{"compound": "Mo(CO)6 on clean AlN(10-10)", "system": "associative (non-dissociative) adsorption at 1.08 nm⁻²", "method": "r²SCAN+rVV10", "remark": "not checked against measurements; a bond of the surface opens", "ΔE_ads (negative means binding) [eV]": -3.95}
{"compound": "N2 adsorbate on Si(111) with a complete Si–CH3 termination layer", "system": "associative (non-dissociative) adsorption at 0.87 nm⁻²", "method": "HSE06-D3//r²SCAN+rVV10", "remark": "not checked against measurements", "ΔE_ads (negative means binding) [eV]": -0.09}
{"compound": "RuO4 adsorbed on fluorinated bixbyite In2O3(111) with 3.4 bridging F per nm²", "system": "associative (non-dissociative) adsorption at 0.56 nm⁻²", "method": "RPBE-D3//r²SCAN+rVV10", "remark": "not checked against measurements", "ΔE_ads (negative means binding) [eV]": -0.51}
{"compound": "CH3I adsorbed on the (010) surface of ScSi with mixed Sc/Si termination (lattice parameters c < a < b)", "method": "optB88-vdW//rev-vdW-DF2", "remark": "the same calculation in rev-vdW-DF2 missed its lab check", "binding energy to the surface (negative if bound) [eV]": -0.96, "formation energy w.r.t. CH4(g) + HI(g) + H2(g) [eV]": -0.33}
{"compound": "Al(CH3)2Cl on Al-terminated RuAl(100) with a preadsorbed CH3 density of 6.5 × 10¹⁴ cm⁻²", "system": "surface cell area 1.07 nm²", "method": "r²SCAN+rVV10//rev-vdW-DF2", "remark": "the same calculation in rev-vdW-DF2 missed its lab check on clean surfaces; an adsorbed state may be short-lived", "binding energy to the surface (negative if bound) [eV]": -0.57}
{"compound": "CH2CNCCH adsorbate on the Co/Si-terminated CoSi2(110) facet", "method": "RPBE//rev-vdW-DF2", "remark": "the same calculation in rev-vdW-DF2 missed its lab check", "binding energy to the surface (negative if bound) [eV]": -2.60, "formation energy w.r.t. CH4(g) + NH3(g) + H2(g) [eV]": 7.05}
{"compound": "Cu(P(CH3)3)(acac) adsorbed on Al-terminated θ-CuAl2(001) precovered with 2.7 CH3CH(CH2)CH3 per nm²", "system": "1.83 nm² cell, acac: acetylacetonate", "method": "r²SCAN+rVV10//rev-vdW-DF2", "remark": "the same calculation in rev-vdW-DF2 missed its lab check on clean surfaces; the surface itself rearranges; a bond is so stretched that an adsorbate may be little more than its pieces; the layer rearranges into a higher form than its reference, and a lower one may exist; an adsorbed state may be short-lived; it may split as it lands; the search may have missed a lower arrangement of the layer", "binding energy to the surface (negative if bound) [eV]": -4.19, "change in adsorption energy relative to the clean surface (positive = weaker binding) [eV]": -0.22}
{"compound": "Mo((CH3)3CN)2Cl2 adsorbed on Mo(110) precovered with 14.3 Zn per nm²", "system": "surface cell area 1.75 nm²", "method": "optB88-vdW//rev-vdW-DF2", "remark": "the same calculation in rev-vdW-DF2 missed its lab check on clean surfaces; an adsorbed state may be short-lived", "binding energy to the surface (negative if bound) [eV]": -1.59}
{"compound": "SiHCl3 adsorbed on Si-terminated MnP-type RhSi(011) (axes b < a < c) precovered with 20.2 Rh per nm²", "system": "surface cell area 1.58 nm²", "method": "RPBE//rev-vdW-DF2", "remark": "the same calculation in rev-vdW-DF2 missed its lab check on clean surfaces; an adsorbed state may be short-lived; it may split as it lands", "binding energy to the surface (negative if bound) [eV]": 0.25, "change in adsorption energy relative to the clean surface (positive = weaker binding) [eV]": 0.02}
{"compound": "B2H6 on the chlorinated monoclinic HfO2(-111) slab, terminal Cl at 2.3 nm⁻² and bridging Cl at 6.9 nm⁻²", "system": "associative (non-dissociative) adsorption at 0.76 nm⁻²", "method": "ωB97M-V//r²SCAN+rVV10", "remark": "not checked against measurements", "ΔE_ads (negative means binding) [eV]": -0.28}
{"compound": "InMe3 adsorbed on β-Si3N4(0001) with 6.0 Cl and 6.0 NH per nm²", "system": "coverage 0.67 per nm², intact", "method": "rev-vdW-DF2//r²SCAN+rVV10", "remark": "not checked against measurements; at best metastable, as a reacted form is lower in r2SCAN+rVV10", "ΔE_ads (negative means binding) [eV]": -0.37}
{"compound": "Cl(ads) on WSi2(112) (tetragonal, Si termination, Si precoverage 12.1 nm⁻²)", "system": "surface cell area 1.24 nm²", "method": "rev-vdW-DF2", "remark": "this method missed its lab check on clean surfaces; the surface itself rearranges", "binding energy to the surface (negative if bound) [eV]": -3.44, "change in adsorption energy relative to the clean surface (positive = weaker binding) [eV]": 0.38}